{"formula": "O vacancy with 2 added H near the a-SiO2/a-InGaZnO4 interface (model 2)", "case": "z = 0.4 Å into amorphous SiO2, with z = 0 at interface 1", "xc": "HISS", "remark": "one site in one model; includes a wider rearrangement of the stack; the passivant doesn't stay bonded at the defect; an unsure charge correction; its depth differs with its charge; not checked against measurements", "passivation reaction energy at the midgap Fermi level of amorphous InGaZnO4, chemical potential set by H2 molecules (negative if exothermic) [eV]": -3.81}
{"formula": "H-decorated Sn_In defect in the near-interface region of a-Al2O3 on bixbyite In2O3(001)", "case": "0.9 Å deep in bixbyite-phase In2O3, relative to interface 1", "xc": "r2SCAN meta-GGA", "remark": "one site in one model; not checked against measurements", "reaction energy of defect passivation against H2 molecules, with E_F half the band gap below the conduction band edge of bixbyite-structured In2O3 (negative for an exothermic reaction) [eV]": -1.18}
{"formula": "a regular Si-Si bond with added H near the interface of SiO2 on Si(001) (model 2)", "case": "1.9 Å into the Si from interface 1", "xc": "HISS", "remark": "one site in one model; not checked against measurements", "ΔE_pass (molecular H2 reference, E_F at Si midgap, negative if exothermic) [eV]": 0.63}
{"formula": "Si_Ga-H complex near the a-Al2O3/a-InGaZnO4 interface", "case": "z = 2.1 Å into amorphous InGaZnO4, with z = 0 at interface 1", "xc": "HISS", "remark": "one site in one model; not checked against measurements", "passivation reaction energy at the midgap Fermi level of amorphous InGaZnO4, chemical potential set by H2 molecules (negative if exothermic) [eV]": -2.68}
{"formula": "O vacancy with 2 added H atoms near the amorphous HfO2/amorphous InGaZn4O7 interface", "case": "z = 5.4 Å into amorphous HfO2, with z = 0 at interface 1", "xc": "HSE06 hybrid DFT", "remark": "one site in one model; the defect moves or rebonds away from this site; a lower structure may be missing; the passivant doesn't stay bonded at the defect; not checked against measurements", "passivation reaction energy at the midgap Fermi level of amorphous InGaZn4O7, chemical potential set by H2 molecules (negative if exothermic) [eV]": -3.33}
{"formula": "a Si dangling bond (backed by three C) with added H near the interface of SiO2 on 4H-SiC(11-20)", "case": "0.8 Å into the 4H-SiC from interface 1", "xc": "HISS", "remark": "one site in one model; a lower structure may be missing; the same calculation in HSE06 missed its lab check", "passivation energy (negative if exothermic) relative to molecular H2, for E_F at the 4H-SiC mid-gap [eV]": -1.68}
{"formula": "Si on In's site with added H near the interface of amorphous Al2O3 on amorphous In3GaZn2O8", "case": "2.3 Å into the amorphous In3GaZn2O8 from interface 1", "xc": "r2SCAN meta-GGA", "remark": "one site in one model; includes a wider rearrangement of the stack; not checked against measurements", "passivation reaction energy at the midgap Fermi level of amorphous In3GaZn2O8, chemical potential set by H2 molecules (negative if exothermic) [eV]": -1.52}
{"formula": "an O vacancy with added 2 H near the interface of amorphous HfO2 on amorphous InGaZnO4", "case": "5.7 Å into the amorphous HfO2 from interface 1", "xc": "r2SCAN meta-GGA", "remark": "one site in one model; a lower structure may be missing; the passivant doesn't stay bonded at the defect; includes a wider rearrangement of the stack; not checked against measurements", "passivation reaction energy at the midgap Fermi level of amorphous InGaZnO4, chemical potential set by H2 molecules (negative if exothermic) [eV]": -3.38}
{"formula": "Sn_Zn-H complex near the a-Al2O3/a-InGaZn4O7 interface", "case": "z = 0.3 Å into amorphous InGaZn4O7, with z = 0 at interface 1", "xc": "HISS", "remark": "one site in one model; its depth differs with its charge; not checked against measurements", "passivation reaction energy at the midgap Fermi level of amorphous InGaZn4O7, chemical potential set by H2 molecules (negative if exothermic) [eV]": -1.44}
{"formula": "O vacancy with added H near the interface of Al2O3 on GaN(0001)", "case": "0.8 Å deep in a-Al2O3 on Ga-face GaN (0001), interface 1", "xc": "HISS", "remark": "one site in one model; a lower structure may be missing; not checked against measurements", "E_pass (vs. H2 molecules, E_F at GaN midgap, exothermic if negative) [eV]": -0.78}
{"formula": "Mg on In's site with added H near the interface of amorphous HfO2 on amorphous In2O3", "case": "3.0 Å into the amorphous In2O3 from interface 1", "xc": "HSE06 hybrid DFT", "remark": "one site in one model; includes a wider rearrangement of the stack; its depth differs with its charge; not checked against measurements", "passivation reaction energy at the midgap Fermi level of amorphous In2O3, chemical potential set by H2 molecules (negative if exothermic) [eV]": -2.81}
{"formula": "Si dangling bond (backed by three N) with added H near the interface of SiO2 on Si3N4", "case": "z = 6.8 Å into amorphous Si3N4, with z = 0 at interface 1", "xc": "HSE06 hybrid DFT", "remark": "one site in one model; a lower structure may be missing; not checked against measurements", "passivation reaction energy at the midgap Fermi level of amorphous Si3N4, chemical potential set by H2 molecules (negative if exothermic) [eV]": -0.08}